With DFT-LDA, we obtain for a neutral H interstitial in SrMg5 [P6/mmm] (72-atom cell, Mg-rich) (remark: doubtful: it includes the strain energy of another functional's geometry) a formation energy E$_f$ of -0.42 eV.
Calculations on a neutral scandium-on-hafnium antisite in MgSc$_2$Hf [R$\bar{3}$m] (36-atom cell, from the pure elements) with DFT-LDA (remark: doubtful: it includes the strain energy of another functional's geometry) yield a formation energy E$_f$ of -0.06 eV.
Calculations on a neutral Sn vacancy (4-fold site) in Ba2ScPd4Sn3 [P-4m2] (30-atom cell, from the pure elements) with r2SCAN meta-GGA yield a formation energy E$_f$ of 3.11 eV.
Calculations on a neutral Al vacancy (6-fold site) in Sc3CoAl5 [Amm2] (36-atom cell, from the pure elements) with DFT-LDA (remark: doubtful: it includes the strain energy of another functional's geometry) yield a formation energy E$_f$ of 2.49 eV.
With r2SCAN meta-GGA, we obtain for a neutral Mo vacancy (site 5 of 5) in WMo11 [Immm] (24-atom cell, W-rich) a formation energy E$_f$ of 3.35 eV.
With HSE06 hybrid DFT, we obtain for a neutral O vacancy (next to 1 Mo) in MoIn2SbO8 [Cmmm] (24-atom cell, from the pure elements) (remark: not the ground state) a formation energy E$_f$ of 4.16 eV.
With MS0, we obtain for a neutral gallium vacancy (site 2 of 4) in InGa$_4$AlP$_6$ [Pmm2] (24-atom cell, from the pure elements) (remark: doubtful: it includes the strain energy of another functional's geometry) a formation energy E$_f$ of 4.87 eV.
Calculations on neutral interstitial iridium in Ba$_2$Ir$_3$O$_8$ [C2/m] (26-atom cell, from the pure elements) with DFT (PBEsol) yield a formation energy E$_f$ of 4.04 eV.
With r²SCAN+rVV10, we obtain for a neutral tellurium vacancy (next to 2 Cd and 2 Zn) in CdZn$_2$Te$_3$ [C222$_1$] (24-atom cell, from the pure elements) a formation energy E$_f$ of 2.81 eV.
Calculations on a neutral Al vacancy (site 4 of 4) in In2Al4P5Sb [P3m1] (36-atom cell, from the pure elements) with DFT-LDA (remark: doubtful: it includes the strain energy of another functional's geometry) yield a formation energy E$_f$ of 4.60 eV.
With DFT-LDA, we obtain for a neutral U interstitial in UAs [Fm-3m] (32-atom cell, As-rich) (remark: doubtful: it includes the strain energy of another functional's geometry) a formation energy E$_f$ of 2.49 eV.
Calculations on a neutral gallium-on-indium antisite (site 1 of 4) in In$_4$Ga$_2$Se$_5$S [P3m1] (36-atom cell, from the pure elements) with SevenNet-0 (machine-learned potential) (remark: doubtful: it includes the strain energy of another functional's geometry) yield a formation energy E$_f$ of -0.30 eV.
Calculations on a neutral zirconium-on-molybdenum antisite (6-fold site) in ZrMoN$_2$ [P31m] (36-atom cell, from the pure elements) with PET-OMat-S (machine-learned potential) yield a formation energy E$_f$ of -2.54 eV.
With HSE06 hybrid DFT, we obtain for a neutral P interstitial in InGa4P2Sb3 [R3m] (30-atom cell, from the pure elements) (remark: doubtful: it includes the strain energy of another functional's geometry) a formation energy E$_f$ of 3.18 eV.
Calculations on a neutral germanium vacancy in YRhGe [Pnma] (24-atom cell, from the pure elements) with r²SCAN+D3(BJ) yield a formation energy E$_f$ of 3.05 eV.
Calculations on a neutral tin vacancy (10-fold site) in BaSn$_4$Sb$_2$ [R$\bar{3}$m] (28-atom cell, from the pure elements) with PET-OMat-S (machine-learned potential) yield a formation energy E$_f$ of -0.03 eV.
With SevenNet-0 (machine-learned potential), we obtain for a neutral Pb-on-Sn antisite in a sheet of PbSnSe2 (36-atom cell, from the pure elements) (remark: doubtful: it includes the strain energy of another functional's geometry) a formation energy E$_f$ of -0.18 eV.
Calculations on a neutral selenium vacancy (next to 4 Zn) in Cd$_2$Zn$_3$S$_3$Se$_2$ [Imm2] (30-atom cell, from the pure elements) with HSE06 hybrid DFT (remark: doubtful: it includes the strain energy of another functional's geometry) yield a formation energy E$_f$ of 3.56 eV.
Calculations on the neutral helium interstitial in stillwellite-type strontium borophosphate (24-atom cell, from the pure elements) with MS2 (remark: doubtful: it includes the strain energy of another functional's geometry) yield a formation energy E$_f$ of 0.86 eV.
With r2SCAN meta-GGA, we obtain for a neutral mercury vacancy (site 3 of 3) in Cd$_2$Hg$_3$STe$_4$ [Cm] (30-atom cell, from the pure elements) a formation energy E$_f$ of 1.55 eV.
With HSE06 hybrid DFT, we obtain for neutral interstitial silicon in Ge$_9$Si$_5$ [Cm] (42-atom cell, Si-rich) (remark: doubtful: it includes the strain energy of another functional's geometry) a formation energy E$_f$ of 4.76 eV.
With PET-OMat-S (machine-learned potential), we obtain for a neutral antimony vacancy (site 2 of 2) in ordered InAs$_{0.5}$Sb$_{0.5}$ [P1] (32-atom cell, from the pure elements) a formation energy E$_f$ of 1.82 eV.
Calculations on a neutral nitrogen vacancy (site 1 of 4) in NbW$_2$AlN$_4$ [Pm] (32-atom cell, from the pure elements) with rev-vdW-DF2 (remark: doubtful: it includes the strain energy of another functional's geometry) yield a formation energy E$_f$ of 2.14 eV.
With DFT (PBEsol), we obtain for a neutral cobalt vacancy in LaCoAs$_2$ [I4/mmm] (32-atom cell, from the pure elements) (remark: doubtful: it relaxed to a cell whose proportions differ from the given one's by over 8%) a formation energy E$_f$ of 0.70 eV.
Calculations on the neutral carbon interstitial in Mo$_5$RuAl$_2$ [P$\bar{4}$m2] (32-atom cell, from the pure elements) with DFT (PBEsol) (remark: doubtful: a label or description may not fit the structure that was computed) yield a formation energy E$_f$ of 2.64 eV.
Calculations on a neutral platinum-on-niobium antisite (site 2 of 5) in Nb$_{14}$VPt [P4/mmm] (32-atom cell, from the pure elements) with r2SCAN meta-GGA yield a formation energy E$_f$ of -1.64 eV.
With BLYP, we obtain for a neutral O vacancy (next to 1 Ca and 5 Mg) in CaMg6VO8 [P4/mmm] (32-atom cell, from the pure elements) (remark: doubtful: it includes the strain energy of another functional's geometry) a formation energy E$_f$ of 7.03 eV.
With optB88-vdW, we obtain for a neutral rhodium-on-yttrium antisite in Y$_2$RhGa$_6$ [P$\bar{3}$] (27-atom cell, from the pure elements) (remark: doubtful: it includes the strain energy of another functional's geometry) a formation energy E$_f$ of 1.76 eV.
With r2SCAN meta-GGA, we obtain for a neutral silver vacancy in AgGaAl$_5$ [P4/mmm] (28-atom cell, from the pure elements) a formation energy E$_f$ of 1.03 eV.
Calculations on a neutral Zr-on-Ba antisite (site 2 of 2) in Ba3Zr2TaO9 [P-3m1] (30-atom cell, from the pure elements) with r2SCAN meta-GGA yield a formation energy E$_f$ of 4.01 eV.
Calculations on a neutral scandium vacancy (15-fold site) in Sc$_{10}$As$_3$Se$_3$ [P31m] (48-atom cell, from the pure elements) with PET-OMat-S (machine-learned potential) yield a formation energy E$_f$ of 1.55 eV.
With DFT-LDA, we obtain for a neutral titanium vacancy in Ti$_2$Mo$_8$Ge$_3$Si$_3$ [P1] (32-atom cell, from the pure elements) (remark: doubtful: it includes the strain energy of another functional's geometry) a formation energy E$_f$ of 2.86 eV.